Calculations on the reaction WOCl4* → WCl4* + O* on Si-terminated tetragonal WSi2(112) precovered with 14.5 Si per nm² (1.24 nm² cell) with rev-vdW-DF2 (remark: this method puts whole depositions too far uphill; the surface itself rearranges; the layer rearranges into a lower form than its reference; an adsorbed state may be short-lived; the search may have missed a lower arrangement of the layer) yield a surface reaction energy ΔE, each adsorbate in its own cell of -1.10 eV.